Simulation summary

orthorhombic Hf2CoO5 (Cmc21)
functional: PET-OMat, harmonic, on a structure that the potential relaxed and DFT didn't
lowest Γ-point optical phonon frequency from a machine-learned potential (negative if imaginary): 24 cm^-1
ML-potential frequency of the top Gamma-point phonon excluding the LO shift: 769 cm^-1
minimum phonon frequency over cell-doubling q-points with a machine-learned interatomic potential (negative values denote imaginary frequencies): 11 cm^-1
MLIP minimum phonon frequency ω_min (negative if imaginary, otherwise 0): 0 cm^-1
MLIP maximum phonon frequency: 769 cm^-1
⟨ωph⟩ (ML potential): 342 cm^-1

orthorhombic MoY3N5 (Pnma)
functional: PET-MAD, harmonic, on a structure that the potential relaxed and DFT didn't
lowest Γ-point optical phonon frequency from a machine-learned potential (negative if imaginary): 30 cm^-1
ML-potential frequency of the top Gamma-point phonon excluding the LO shift: 907 cm^-1
minimum phonon frequency over cell-doubling q-points with a machine-learned interatomic potential (negative values denote imaginary frequencies): 28 cm^-1
MLIP minimum phonon frequency ω_min (negative if imaginary, otherwise 0): 0 cm^-1
MLIP maximum phonon frequency: 908 cm^-1
⟨ωph⟩ (ML potential): 343 cm^-1